First-principles data

compound, space group, system, functional, remark, lowest optical phonon at the zone centre (negative if imaginary) [cm⁻¹]
Y2ScRh3, P4/mmm, -, PET-OMAD-S (machine-learned potential), -, 71.90
Mn3Pt2, #123, uniaxially strained by +1% along [100], DFT-r2SCAN, not the ground state; doubtful, 51.73